Simulation summary

[HSE06 on r2SCAN geometries] Si (Fd-3m), Co on Si's site at the Frank partial of interstitial type, Burgers vector 1/3⟨111⟩, line along ⟨110⟩, fault plane (111), core structure: 5/7 ring, with every atom fourfold, one defect per 15.4 Å of line (remark: the same calculation in r2SCAN missed its lab check): defect–dislocation interaction energy at EF = Eg/2 above the VBM, attraction counted as positive, charge 0 at the core and -1 in bulk = 1.55 eV, dislocation binding energy of the defect with charge +1, positive if attractive = 1.68 eV, dislocation binding energy of the defect with charge 0, positive if attractive = 1.59 eV, dislocation binding energy of the defect with charge -1, positive if attractive = 1.22 eV